DFT (r2SCAN) run on Y11Ta5O28 (space group C2/m) (remark: not an altermagnet) finished: spin polarisation of a current along its best direction = 0.00 %, largest altermagnetic splitting = 0.00 eV, mean altermagnetic splitting = 0.000 eV
DFT (r2SCAN) run on hexagonal CoH2PrSn (space group P6_3/mmc) (remark: not an altermagnet) finished: spin polarisation of a current along its best direction = 0.00 %, largest altermagnetic splitting = 0.00 eV, mean altermagnetic splitting = 0.000 eV
r²SCAN+U run on tetragonal Cu2Ni5O8 (space group I4/m) (remark: not an altermagnet) finished: spin polarisation of a current along its best direction = 0.00 %, largest altermagnetic splitting = 0.00 eV, mean altermagnetic splitting = 0.000 eV
DFT (r2SCAN) run on trigonal CrNaTe2 (space group P-3m1) finished: spin polarisation of a current along its best direction = 0.00 %, largest altermagnetic splitting = 0.00 eV, mean altermagnetic splitting = 0.000 eV
DFT (r2SCAN) run on monoclinic Ca2FeNbO6 (space group P2_1/c) (remark: not an altermagnet) finished: spin polarisation of a current along its best direction = 0.00 %, largest altermagnetic splitting = 0.00 eV, mean altermagnetic splitting = 0.000 eV
DFT (r2SCAN) run on monoclinic CaFeHfMnO6 (space group P2_1) (remark: not an altermagnet) finished: spin polarisation of a current along its best direction = 0.00 %, largest altermagnetic splitting = 0.00 eV, mean altermagnetic splitting = 0.000 eV
r²SCAN+U run on rhombohedral AlO3V (space group R3c) (remark: not an altermagnet) finished: spin polarisation of a current along its best direction = 0.00 %, largest altermagnetic splitting = 0.00 eV, mean altermagnetic splitting = 0.000 eV
r²SCAN+U+rVV10 run on rhombohedral Br3Mo (space group R-3c) (remark: not an altermagnet) finished: spin polarisation of a current along its best direction = 0.00 %, largest altermagnetic splitting = 0.00 eV, mean altermagnetic splitting = 0.000 eV
DFT (r2SCAN) run on tetragonal Al3Co2 (space group I4/mmm) (remark: not an altermagnet) finished: spin polarisation of a current along its best direction = 0.00 %, largest altermagnetic splitting = 0.00 eV, mean altermagnetic splitting = 0.000 eV
DFT (r2SCAN) run on tetragonal Fe2Ga4Li (space group I4/mmm) finished: spin polarisation of a current along its best direction = 13 %, largest altermagnetic splitting = 0.43 eV, mean altermagnetic splitting = 0.073 eV, lead of the best altermagnetic order over the best other = 148.8 meV per magnetic atom
r²SCAN+U run on Ni2PtO4 (space group Imma) (remark: not an altermagnet) finished: spin polarisation of a current along its best direction = 0.00 %, largest altermagnetic splitting = 0.00 eV, mean altermagnetic splitting = 0.000 eV
r²SCAN+U run on gamma-Fe2SiO4 (space group Fd-3m) finished: spin polarisation of a current along its best direction = 0.00 %, largest altermagnetic splitting = 0.00 eV, mean altermagnetic splitting = 0.000 eV, lead of the best altermagnetic order over the best other = -4.7 meV per magnetic atom
r²SCAN+U run on orthorhombic CeCl3Cs (space group Pnma) (remark: not an altermagnet) finished: spin polarisation of a current along its best direction = 0.00 %, largest altermagnetic splitting = 0.00 eV, mean altermagnetic splitting = 0.000 eV
r²SCAN+U run on monoclinic LaMo2O6 (space group P2_1) (remark: not an altermagnet) finished: spin polarisation of a current along its best direction = 0.00 %, largest altermagnetic splitting = 0.00 eV, mean altermagnetic splitting = 0.000 eV
DFT (r2SCAN) run on rhombohedral Cr2S3 finished: spin polarisation of a current along its best direction = 0.00 %, largest altermagnetic splitting = 0.00 eV, mean altermagnetic splitting = 0.000 eV
r²SCAN+U run on gamma-O5Ti3 (remark: not an altermagnet) finished: spin polarisation of a current along its best direction = 0.00 %, largest altermagnetic splitting = 0.00 eV, mean altermagnetic splitting = 0.000 eV